ωB97M-V/SMD//B3LYP-D4 run on aqueous cleavage of the In-O bond of [In(OH)3-OSi(OH)3]⁻ (a cluster model of a silicate of In) by acid hydrolysis with H3O⁺, hydrolysis in 1 M etchant with 3 extra explicit solvent waters (remark: this method missed its lab check; the metal has fewer neighbors than in many solids, so may react far more easily than its film; the metal may hold too few waters; ωB97M-V's barriers on metals are below measured ones; forms with a further bridge, which can be much lower, were left out) finished: activation free energy at 25 °C (largest rise from the reactants or any earlier minimum) = 38.9 kJ/mol, log10 of the Eyring rate constant per bond (s⁻¹) at 25 °C and 1 M etchant = 6.0
rev-vdW-DF2//r²SCAN+rVV10 run on Al(100) + 0.8 F/nm² (adsorbed on the bare surface), removal of one surface atom as AlF(g), 1.27 nm² surface cell (remark: not checked against measurements; an upper bound) finished: lowest-energy removal cost among the sites examined, any ligands taken off the surface = 1.87 eV
r²SCAN run on a-InGaZnO (In:Ga:Zn = 3:1:2), O atom (bonded to 1 In and 2 Ga; 3.11 Å from the defect) at an O vacancy (charge +2; the missing O was bonded to 1 In, 1 Ga and 2 Zn; nearest metals Zn at 2.3 Å, In at 2.7 Å, Zn at 2.7 Å, Ga at 2.9 Å and Ga at 3.3 Å) (remark: such values missed their lab check; a learned potential made the glass) finished: ¹⁷O quadrupole coupling C_Q (eQV_zz/h) = 5.27 MHz, EFG asymmetry parameter η = 0.65
r²SCAN-D4/SMD//B3LYP-D4 run on aqueous cleavage of the Sn-O bond of Sn(OH)3-OIn(OH)2(H2O) (a cluster model of an oxide of In, Ga, Zn or Sn, such as IGZO or ITO) by HF, explicit solvation by 3 further H2O, 1 mol dm⁻³ etchant, mechanism in which the metal first coordinates the new ligand (remark: this method missed its lab check; includes the metal's uptake of water; the metal may hold too few waters; forms with a further bridge, which can be much lower, were left out) finished: Gibbs free energy of association of the separated reactants into the reactant complex at 25 °C = -91.9 kJ/mol, ΔG‡(TS1) vs. separated reactants (Sn–F formation, 25 °C) = -75.2 kJ/mol, Gibbs energy with respect to the infinitely separated reactants of the intermediate with the bond intact and a new group other than water coordinated to the metal at 25 °C = -134.2 kJ/mol, G_rel(TS2) at 25 °C (Sn–O bond rupture, isolated reactants = 0) = -81.4 kJ/mol, Gibbs free energy of the product complex relative to the separated reactants at 25 °C = -85.5 kJ/mol
r²SCAN run on α-trisilicon tetranitride, Pt_Si, Wyckoff position 6c, coordinated by 4 N at an average distance of 1.74 Å (remark: the spin is unsure) finished: number of unpaired spins in charge state +2 = 0.0, number of unpaired spins in charge state +1 = 1, number of unpaired spins in charge state -1 = 1, number of unpaired spins in charge state -2 = 0.0, number of unpaired spins in charge state -3 = 1, number of unpaired spins in charge state -4 = 0.0
rev-vdW-DF2 run on CH2NH(ads) → CH2N(ads) + H(ads) on ε-TaN(10-11) (N termination) (remark: this method missed its lab check) finished: activation barrier relative to the adsorbed reactant = 1.50 eV, apparent activation energy relative to the gas-phase reactant = -1.83 eV
a collision-limit estimate on PBE0-D3(BJ) run on the gas-phase reaction MoHF5 → MoF5 + H (remark: not checked against measurements) finished: upper bound on log10(k∞/s⁻¹) at 200 °C = 4.6, upper bound on log10(k∞/s⁻¹) at 300 °C = 6.8, upper bound on log10(k∞/s⁻¹) at 400 °C = 8.3
PBE0-D3(BJ) run on gaseous ZnCl(NHMe) finished: central-atom-to-ligand Zn-Cl distance = 2.074 Å, central-atom-to-ligand Zn-N distance = 1.794 Å, q_IAO of the central Zn = 1.33 e, atoms-in-molecules (AIM) charge of the central Zn atom = 1.08 e